We ran HSE on SrLa3MgAlO8 (Amm2) and found that its ΔH_f is -3.27 eV per atom.

When RbAuO2 (No. 63) is calculated with r²SCAN, the G is 14 GPa and the modulus of elasticity is 38 GPa.

When Ca3In(BO3)3 (No. 148) is calculated with r²SCAN, the bulk modulus is 65 GPa.

We ran r²SCAN on Ba2SiTe4 (No. 11) and found that its computed smallest direct gap is 1.55 eV and its computed band gap with SOC is 1.36 eV.

When lithium scandium oxide (No. 194) is calculated with r²SCAN, the G is 63.8 GPa and the modulus of elasticity is 162 GPa.

We ran r2SCAN+U with independent particles and HSE06's gap, at 589 nm on huanzalaite (magnesium wolframate) (gap: HSE06, wavelength: 589, thickness: 500) and found that its refractive index at 589 nm (for photon energies below the direct gap) is 2.14 and its refractive-index anisotropy Δn at 589 nm (when below the direct energy gap) is 0.111.

We ran r²SCAN on MnIrSi (No. 62) and found that its atomic volume is 14.2 Å3/atom.

We ran r²SCAN on the (311) surface of C54 TiSi2 (Fddd) and found that its E_surf is 1.82 J/m^2.

We ran r²SCAN on IrAg8 (No. 139) and found that its G is 34 GPa and its modulus of elasticity is 94 GPa.

We ran the RPA on formation and cohesion (on r2SCAN's orbitals) on Sr5Si2N6 (No. 15) and found that its RPA cohesive energy is 4.61 eV per atom and its energy of formation from the elements within the RPA is -1.13 eV per atom.

When Fe5Al8 (No. 217) is calculated with r²SCAN, the atomic volume is 13.1 Å3/atom.

When BaMg2O3 (Cmc21) is calculated with diffusion Monte Carlo on cohesion (with LDA's fixed nodes), the cohesive energy E_coh from diffusion quantum Monte Carlo is 5.04 eV per atom.